Simulation summary

With HSE06 hybrid DFT, we obtain for the in-plane V_O–V_O complex in freestanding single-layer SnO (remark: not checked against measurements) a binding energy of the complex (positive = bound) for neutral defects of 0.58 eV.

With r²SCAN+rVV10, we obtain for Cl on Se's site beside a vacancy of Se across the layer in free-standing monolayer 2H-WSe2 (remark: not checked against measurements) a binding energy of the complex (positive = bound) for neutral defects of 0.72 eV.

Calculations on Co–Si vacancy pair in cubic CoSi [P2₁3] with DFT (PBEsol) (remark: not checked against measurements) yield a binding energy of the complex (positive = bound) for Si vacancy and Co vacancy of 0.30 eV.

With r²SCAN+rVV10, we obtain for an in-plane V_S–V_S divacancy in free-standing monolayer 1T-SnS₂ (remark: the same atoms are lower as another defect; not checked against measurements) a binding energy of the complex (positive = bound) for neutral defects of 0.58 eV.